First-principles data

PBEsol on HSE06 geometries gives Au_{C} in C (carbon) (space group Fd3̄m) (charge 0, spin 3/2, about Td symmetry, nucleus: Au with 4 C at 1.91 Å, part of the defect and with the most spin) (remark: transition-metal guests' couplings missed their lab check; the orbital term is left out, and may be large) an isotropic part of the ¹⁹⁷Au hyperfine tensor of -41.7 MHz and a dipolar part T of the ¹⁹⁷Au hyperfine coupling (A∥ = a_iso + 2T) of 0.00 MHz.
r2SCAN on HSE06 geometries gives the Au_{Si}–Ga_{Si} pair in Si (silicon) (charge 0, spin 1, about C3v symmetry, nucleus: Au with 3 Si at 2.42 Å and 1 Ga at 2.66 Å, part of the defect and with the most spin) (remark: transition-metal guests' couplings missed their lab check; the ground state is unsure; the orbital term is left out, and may be large) an isotropic part of the ¹⁹⁷Au hyperfine tensor of -50.0 MHz and a dipolar part T of the ¹⁹⁷Au hyperfine coupling (A∥ = a_iso + 2T) of -9.62 MHz.